Calculated properties

K₂AgSb [Cmcm, #63] by HSE06 -> calculated VBM–CBM gap 1.74 eV